According to HSE06 hybrid DFT, the (100) surface plane of SrFeB in P4/nmm (3.7 Å thin film) (remark: doubtful) has a magnetic moment per atom of 0.56 μ_B/atom. According to DFT (PBEsol), the (100) surface plane of PuRu2Si2 in I4/mmm (4.1 Å thin film) has a magnetic moment per atom of 0.97 μ_B/atom. At the HSE06 hybrid DFT level, the (001) surface plane of scheelite HoVO4 (5.5 Å thin film) shows a magnetic moment per atom of 0.67 μ_B/atom. According to DFT (PBEsol), the (110) surface plane of VCo4Al5 in P4/mmm (5.9 Å thin film) (remark: doubtful) has a magnetic moment per atom of 0.08 μ_B/atom. At the r2SCAN meta-GGA level, the (110) surface plane of VCrMnGe in F-43m (6.1 Å thin film) (remark: doubtful) shows a magnetic moment per atom of 0.98 μ_B/atom. At the DFT (PBEsol) level, the (11-20) surface of CoNi in P-6m2 (3.7 Å film) shows a magnetic moment per atom of 1.33 μ_B/atom. According to r2SCAN meta-GGA, ZnCo3Te4O12 in P-1 (remark: not the ground state) has a magnetic moment per atom of 0.45 μ_B/atom. According to r2SCAN meta-GGA, the (110) surface plane of V5MnFe4 in P4/mmm (8.0 Å thin film) (remark: doubtful) has a magnetic moment per atom of 0.21 μ_B/atom. At the r2SCAN meta-GGA level, Rh4Ni in R-3m shows a magnetic moment per atom of 0.24 μ_B/atom. According to HSE06 hybrid DFT, PrCo2Si2 in I4/mmm has a magnetic moment per atom of 0.40 μ_B/atom. According to DFT (PBEsol), MnPd3PtZn3 in Pmmm has a magnetic moment per atom of 0.56 μ_B/atom. According to r2SCAN meta-GGA, Fr3FeF6 in Fm-3m has a magnetic moment per atom of 0.50 μ_B/atom. According to TM, a sheet of MnPtSe4 in C2/m (2 layers) (remark: not the ground state) has a magnetic moment per atom of 0.50 μ_B/atom. At the r2SCAN+rVV10 level, the (001) surface plane of MnCoPt2Ni2 in P2/m (12.7 Å thin film) shows a magnetic moment per atom of 1.35 μ_B/atom. At the r2SCAN+rVV10 level, the (110) surface plane of RhNiCuZn in F-43m (6.1 Å thin film) shows a magnetic moment per atom of 0.19 μ_B/atom. According to HSE06 hybrid DFT, the (10-11) surface of Fe3Ga2 in R-3m (13.5 Å film) has a magnetic moment per atom of 1.59 μ_B/atom. At the HSE06 hybrid DFT level, CoCu3Al5 in I-4m2 shows a magnetic moment per atom of 0.19 μ_B/atom. At the MS1 level, GdGa3O6 in C2/m shows a magnetic moment per atom of 0.70 μ_B/atom. According to r2SCAN meta-GGA, BaSrVO4 in Cmcm has a magnetic moment per atom of 0.14 μ_B/atom. According to DFT-LDA, CoNiCu4 in Cm has a magnetic moment per atom of 0.27 μ_B/atom. At the DFT-LDA level, CoMn in Pm-3m shows a magnetic moment per atom of 1.98 μ_B/atom. At the HSE06 hybrid DFT level, the (110) surface plane of Ir2Co3 in I4/mmm (7.5 Å thin film) shows a magnetic moment per atom of 1.47 μ_B/atom. According to DFT (PBEsol), the (010) surface plane of Cu3O2F2 in P2_1/c (12.0 Å thin film) (remark: doubtful: two programs disagree under PBEsol) has a magnetic moment per atom of 0.14 μ_B/atom. According to HISS, the (010) surface plane of TiVO4 in P2_1/m (11.0 Å thin film) has a magnetic moment per atom of 0.17 μ_B/atom. According to DFT (PBEsol), the (100) surface of ErGa in Cmcm (4.3 Å film) has a magnetic moment per atom of 1.18 μ_B/atom. At the DFT (PBEsol) level, the (110) surface plane of Ba2LaRhO6 in Fm-3m (6.0 Å thin film) shows a magnetic moment per atom of 0.20 μ_B/atom. According to DFT (PBEsol), the (101) surface of Ni5Cu in P4/mmm (9.6 Å film) has a magnetic moment per atom of 0.51 μ_B/atom. According to DFT (PBEsol), the (010) surface plane of Fe2Pd6Au in Fmmm (11.4 Å thin film) has a magnetic moment per atom of 0.91 μ_B/atom. At the TM level, PuZn2 in Fd-3m shows a magnetic moment per atom of 1.81 μ_B/atom. At the HSE06 hybrid DFT level, the (100) surface of Co2Ge in Pnma (7.4 Å film) shows a magnetic moment per atom of 1.01 μ_B/atom. At the DFT (PBEsol) level, Fe6Ga in R-3m shows a magnetic moment per atom of 1.80 μ_B/atom. According to EV93, RbCrCl3 in C2/c (remark: not the ground state) has a magnetic moment per atom of 0.80 μ_B/atom.